According to r²SCAN, sodium germanate (Na2GeO3) in Cmc21 has a stabilisation energy of the self-trapped hole relative to the delocalised hole of 0.81 eV and an ε_STH − ε_VBM of 1.99 eV.
According to r2SCAN+rVV10, CsTeO3F in P21/c has a stabilisation energy of the self-trapped hole relative to the delocalised hole of 1.21 eV and an ε_STH − ε_VBM of 2.63 eV.
At the r2SCAN+rVV10 level, Na16Li4H2(CH3)(CN2)8(NH2) in P1 shows a stabilisation energy of the self-trapped hole relative to the delocalised hole of 1.63 eV and an ε_STH − ε_VBM of 3.26 eV.
According to r²SCAN, NaSrHO in P4/nmm has a stabilisation energy of the self-trapped hole relative to the delocalised hole of 0.47 eV and an ε_STH − ε_VBM of 1.28 eV.
According to r²SCAN, GeSi2O6 in C2/c has a stabilisation energy of the self-trapped hole relative to the delocalised hole of 0.74 eV, an ε_STH − ε_VBM of 2.21 eV and a STH level depth on oxygen of 2.21 eV.
At the r2SCAN+rVV10 level, Si3S5 in P-1 shows a stabilisation energy of the self-trapped hole relative to the delocalised hole of 0.46 eV and an ε_STH − ε_VBM of 1.19 eV.
At the r²SCAN level, ZnBeSiO4 in R3 shows a stabilisation energy of the self-trapped hole relative to the delocalised hole of 0.83 eV and an ε_STH − ε_VBM of 2.18 eV.
According to r2SCAN+rVV10, antimony(III) oxide (Sb2O3) in Fd-3m has a stabilisation energy of the self-trapped hole relative to the delocalised hole of 0.37 eV and an ε_STH − ε_VBM of 1.04 eV.
According to r²SCAN, HgBeF4 in I41/a has a stabilisation energy of the self-trapped hole relative to the delocalised hole of 0.98 eV and an ε_STH − ε_VBM of 3.44 eV.
At the r²SCAN level, CuMg(SO4)F in P-1 shows a stabilisation energy of the self-trapped hole relative to the delocalised hole of 1.25 eV and an ε_STH − ε_VBM of 2.67 eV.
According to r²SCAN, SrO in P63/mmc has a stabilisation energy of the self-trapped hole relative to the delocalised hole of 0.42 eV and an ε_STH − ε_VBM of 1.22 eV.
At the r²SCAN level, Na15Ag(CN2)8 in Cm shows a stabilisation energy of the self-trapped hole relative to the delocalised hole of 0.89 eV and an ε_STH − ε_VBM of 1.91 eV.